r2SCAN meta-GGA gives ordered Sr$_{0.5}$Ca$_{0.5}$PdZn (space group P$\bar{3}$m1) a width of the photon-energy range with hyperbolic dispersion of 0.18 eV and a mean imaginary dielectric constant ε₂ due to interband transitions at wavelengths of 800 to 2500 nm of 18.
r2SCAN meta-GGA gives AuVS$_{2}$ (space group P6$_{3}$/mmc) an in-plane electron effective mass m*$_{ab}$ of 0.71 m0 and an electron effective mass along c of 0.22 m0.
r2SCAN+U predicts that Cr$_{2}$SnTeO$_{8}$ (space group Cmmm) has a slope of E$_{g}$ versus pressure of 15.7 meV/GPa, a calculated band gap volume deformation potential of -3.32 eV, a calculated hydrostatic deformation potential of the lowest direct gap (dE/d ln V) of -3.30 eV, a normalized volume derivative of the magnetic moment, (V/M)(dM/dV) of 0.15 and an inverse volume compressibility of 212 GPa.
r2SCAN meta-GGA gives Dy11In6Si4 (space group I4/mmm) a stiffness matrix element C$_{11}$ of 137 GPa, a stiffness matrix element C$_{12}$ of 47.4 GPa, a stiffness matrix element C$_{13}$ of 38.3 GPa, a stiffness matrix element C$_{33}$ of 125 GPa, a stiffness matrix element C$_{44}$ of 40.3 GPa and a stiffness matrix element C$_{66}$ of 53.1 GPa.
r2SCAN meta-GGA gives RhPd$_{15}$Cu$_{4}$ (space group P4/mmm) a magnetic moment at the Rh site of 1.22 Bohr magnetons.
r2SCAN+rVV10 predicts that Rb$_{3}$Ce$_{2}$YSe$_{6}$ (space group C2/m) has a DOS effective mass m$_{d}$* of the conduction band of 9.7 m0, a conduction-band effective DOS at room temperature of 7.5e+20 cm^-3, a ΔE to next CB (same spin) of 0.00 eV, a valence band DOS mass of 32 m0, a hole effective density of states (Nv) at room temperature of 4.5e+21 cm^-3 and an energy separation to the next valence band of the same spin of 1.51 eV.
r2SCAN meta-GGA predicts that Sc$_{8}$Mg (space group Fmmm) has a V/N of 24.8 Å³ per atom.
r2SCAN meta-GGA gives EuGa$_{4}$ (space group I4/mmm) an interband imaginary permittivity ε″ at 3 eV of 23 and an interband imaginary permittivity ε″ at 5 eV of 6.4.
r2SCAN meta-GGA predicts that YFe$_{3}$ (space group R$\bar{3}$m) has a partial DOS of Y 4d states at E$_{F}$ per eV and Y atom of 0.32 and a partial DOS of Fe 3d states at E$_{F}$ per eV and Fe atom of 0.49.
r2SCAN meta-GGA gives Ti$_{5}$Rh$_{6}$Cu (space group Immm) a real part ε$_{1}$ of the complex permittivity for 633 nm light of 8.3 and an imaginary permittivity ε″ at 633 nm of 23.
r2SCAN+rVV10 predicts that C14H15ClN2OPd (space group P-1) has a hole effective mass at 11° from the normal to the ac plane of 14 m0 and a m$_{h}$* (6° from a) of 45 m0.
r2SCAN meta-GGA gives Ba$_{3}$Au$_{2}$Ga$_{2}$ (space group Immm) a real part ε$_{1}$ of the complex permittivity for 633 nm light of -7.3 and an imaginary permittivity ε″ at 633 nm of 12.
r2SCAN meta-GGA predicts that NiRh (space group C2) has a V/N of 12.4 Å³ per atom.
HSE06 hybrid DFT predicts that LiCaSnN (space group I4mm) has a calculated band gap with SOC of 0.00 eV.
r2SCAN meta-GGA predicts that Y$_{3}$CSb (space group P4/mbm) has a bulk modulus K of 86 GPa.
r2SCAN+rVV10 predicts that sodium tantalum chloride (space group P2$_{1}$/c) has a 5d-projected electron count per Ta site in the occupied bands of 3.2, a 3p-projected electron count per Cl site in the occupied bands of 5.4 and a Cl 3p-band center vs. VBM (occupied states) of -1.54 eV.
r2SCAN meta-GGA predicts that Cr3Al (space group Immm) has an average Bader volume of Cr of 13.9 Å^3 and an average Bader volume of Al of 11.5 Å^3.
r2SCAN meta-GGA predicts that CaSbF6 (space group R-3) has an avg. Bader charge (Ca) of 1.72 e, an avg. Bader charge (Sb) of 2.83 e and an avg. Bader charge (F) of -0.76 e.
r2SCAN meta-GGA gives AgBiMo4O14 (space group I4) a ΔE$_{hull}$ of 45 meV/atom, an E$_{coh}$ of 5.21 eV atom⁻¹, a mass density of 4.65 g/cm3 and an E$_{form}$ (SOC) of -1.810 eV atom⁻¹.
r2SCAN meta-GGA gives Pd$_{4}$P (space group I4$_{1}$/a) an avg. Bader charge (Pd) of -0.04 e and an avg. Bader charge (P) of 0.17 e.
r2SCAN with spin–orbit coupling predicts that CsLi2AcBi2 (space group P-3m1) has a SOC-induced valence-band spin splitting of 0.00 meV, a valence-band spin-splitting coefficient α of 0.00 eV Å, a conduction-band spin splitting of 0.00 meV and a conduction-band spin-splitting coefficient α of 0.00 eV Å.
r2SCAN meta-GGA gives TiTa$_{2}$W (space group Fm$\bar{3}$m) an average Bader volume of Ti of 10.8 Å^3, an average Bader volume of Ta of 17.6 Å^3 and an average Bader volume of W of 22.3 Å^3.
r2SCAN meta-GGA predicts that Ni$_{6}$RhIr (space group P$\bar{6}$m2) has an interband imaginary permittivity ε″ at 0.5 eV of 93, an interband imaginary permittivity ε″ at 0.75 eV of 56, an interband imaginary permittivity ε″ at 1 eV of 49, an interband imaginary permittivity ε″ at 1.25 eV of 51, an interband imaginary permittivity ε″ at 1.5 eV of 44 and an interband imaginary permittivity ε″ at 2 eV of 27.
r2SCAN meta-GGA gives CaZn$_{12}$ (space group I4/mmm) a stiffness matrix element C$_{11}$ of 167 GPa, a stiffness matrix element C$_{12}$ of 33.3 GPa, a stiffness matrix element C$_{13}$ of 54.7 GPa, a stiffness matrix element C$_{33}$ of 120 GPa, a stiffness matrix element C$_{44}$ of 46.2 GPa and a stiffness matrix element C$_{66}$ of 44.1 GPa.
r2SCAN+U predicts that LiLa$_{4}$CoO$_{8}$ (space group Cmmm) has a lithium electric field gradient (V$_{zz}$) of 0.148 ×10²¹ V/m², a quadrupole asymmetry parameter for lithium of 0.02, a Li quadrupolar coupling constant C$_{Q}$ (absolute value) of 0.143 MHz, a highest pure quadrupole resonance frequency of lithium of 0.071 MHz, a cobalt electric field gradient (V$_{zz}$) of -17.8 ×10²¹ V/m² and a quadrupole asymmetry parameter for cobalt of 0.00.
r2SCAN meta-GGA predicts that PdCu4Au5 (space group P4/mmm) has a 4d-projected electron count per Pd site in the occupied bands of 9.5, a centre of gravity of the occupied Pd 4d states with respect to the Fermi energy of -2.15 eV, a 3d-projected electron count per Cu site in the occupied bands of 9.8, a centre of gravity of the occupied Cu 3d states with respect to the Fermi energy of -2.50 eV, a 5d-projected electron count per Au site in the occupied bands of 9.8 and a centre of gravity of the occupied Au 5d states with respect to the Fermi energy of -4.66 eV.
r2SCAN+rVV10 predicts that SmSBr (space group Pmmn) has an intralayer electron effective mass of 0.84 m0, a DOS effective mass m$_{d}$* of the conduction band of 1.1 m0, a conduction-band effective DOS at room temperature of 2.7e+19 cm^-3, a ΔE to next CB of 0.19 eV, a hole eff. mass of 0.53 m0 and an in-plane effective mass of holes of 0.35 m0.
r2SCAN meta-GGA gives zircon-type thorium germanate a Ge quadrupolar coupling constant C$_{Q}$ (absolute value) of 26.8 MHz, a highest pure quadrupole resonance frequency of germanium of 4.46 MHz, an oxygen electric field gradient (V$_{zz}$) of 8.61 ×10²¹ V/m², a quadrupole asymmetry parameter for oxygen of 0.09, an O quadrupolar coupling constant C$_{Q}$ (absolute value) of 5.33 MHz and a highest pure quadrupole resonance frequency of oxygen of 1.60 MHz.
r2SCAN+rVV10 predicts that LaAuS (space group R$\bar{3}$m) has a NN Au–Au separation of 2.72 Å and a shortest La–S bond length of 2.84 Å.
r2SCAN+U+rVV10 gives CsTl$_{2}$TiBr$_{6}$ (space group C2/m) a net magnetic moment μ of 0.00 Bohr magnetons per atom.
r2SCAN+rVV10 shifted to the HSE06 gap gives C4H6ClCuN10 (space group P2/c) a static refractive index n(0) of 2.01, a high-frequency dielectric constant ε$_{∞}$ of 4.05, a static electronic birefringence of 0.385, a Δn(589 nm) of 0.699, a direct absorption onset at α = 1 μm⁻¹ of 1.56 eV and a calculated excess of the optical onset over the energy gap of 0.16 eV.
r2SCAN meta-GGA gives PbNbF$_{7}$ (space group P2$_{1}$/m) a ΔH$_{f}$ of -3.15 eV atom⁻¹.